Calculated properties

tetragonal VWPt4 in P4/mmm, #123 was studied in r²SCAN + spin-orbit coupling, where its m_L(V) with spins along the c direction equals -0.013 μ_B.
orthorhombic NiPd5 in Cmmm, #65 was studied in r2SCAN meta-GGA, where its enthalpy of formation equals 0.00 eV/atom.
Cu2AuZn in Pmm2 was studied in r2SCAN meta-GGA, where its principal component of the electric field gradient at the gold site equals 11.6 ×10²¹ V/m², its Au quadrupolar asymmetry parameter η_Q equals 0.51, its unsigned quadrupole coupling constant (QCC) of Au equals 154 MHz and its maximum gold nuclear quadrupole resonance (NQR) frequency equals 80.2 MHz.
Within r²SCAN + spin-orbit coupling, orthorhombic Co2Ir in Cmcm, #63 is found to have a magnetocrystalline anisotropy coefficient of 1.16 MJ/m³.
Within r²SCAN + spin-orbit coupling, FeAl2TeO8 in Cmmm is found to have a magnetocrystalline anisotropy coefficient of 0.045 MJ/m³ and a magnetic anisotropy energy (MAE) of 0.032 meV per magnetic atom.
The 193Ir Mössbauer spectrum of Ru2IrGa3 in P4/mmm was studied in r2SCAN meta-GGA, where its ΔE_Q(Ir) equals -0.76 mm/s, its principal component of the electric field gradient at the iridium site equals -4.91 ×10²¹ V/m² and its Ir quadrupolar asymmetry parameter η_Q equals 0.00.
Within r²SCAN + spin-orbit coupling, HfTi2Zn9 in R-3m is found to have a magnetocrystalline anisotropy coefficient of -0.054 MJ/m³ and a magnetic anisotropy energy (MAE) of -0.030 meV per magnetic atom.
a film of TaAs(001) on TmOI(001) was studied in r²SCAN+rVV10, where its smallest cross-interface atomic separation equals 3.66 angstrom and its interfacial dipole energy equals 0.12 eV.
Within r2SCAN meta-GGA, orthorhombic Ca8ZnIn2 in Immm, #71 is found to have an enthalpy of formation of -0.24 eV/atom.
Ni2Pd8Cu in C2/m was studied in r²SCAN + spin-orbit coupling, where its magnetocrystalline anisotropy coefficient equals 0.38 MJ/m³, its magnetic anisotropy energy (MAE) equals 0.18 meV per magnetic atom, its μ₀H_a equals 2.8 T, its magnetic hardness parameter √(K/(μ₀M_s²)) equals 2.02 and its BH_max limit equals 23 kJ/m³.
Within r2SCAN meta-GGA, monoclinic CaIrVO6 in C2/c, #15 is found to have a principal component of the electric field gradient at the iridium site of -12.5 ×10²¹ V/m² and an Ir quadrupolar asymmetry parameter η_Q of 0.58.
Within GW (G₀W₀@HSE06), rhombohedral Co3InSnS2 in R-3m, #166 is found to have a computed electronic band gap of 0.62 eV.